1. PdCr2O4 (space group I41/amd): r2SCAN+U formation energy -1.7 eV/atom
2. triclinic Cs2Li2TiO4 (space group P-1, triclinic): G0W0 with the Bethe-Salpeter equation (from r2SCAN) (remark: estimated for the indirect exciton, with the direct one at 5.30 eV) calculated optical band gap (G0W0-BSE) 5.19 eV
3. triclinic Bi4O5Te (space group P1, triclinic): r2SCAN+rVV10 magnetic moment 0.0 μB per atom
4. rhombohedral SrVF6 (space group R-3, rhombohedral): r2SCAN+rVV10 volume per atom 12 Å3/atom
5. tetragonal FeV2Se4 (space group I-4m2, tetragonal): r2SCAN+rVV10 crystallographic density Dx 5.41 g/cm³, decomposition energy (negative if stable) 56 meV/atom, atomization energy per atom 4.43 eV/atom, electronic DOS g(EF) 0.28 per eV per atom
6. Rb2ZrBr6 (space group Fm-3m): r2SCAN formation energy -1.9 eV/atom
7. monoclinic C6N4Cl4 (space group C2/m, monoclinic): r2SCAN+D4 calculated min. direct gap 2.59 eV
8. MnO (space group P42/mnm): r2SCAN current spin polarization along the optimal direction 0.0 %, maximum altermagnetic spin splitting 0.00 eV, mean altermagnetic band splitting 0.000 eV, energy by which the lowest altermagnetic ordering is favored over its best non-AM competitor -35.1 meV per magnetic atom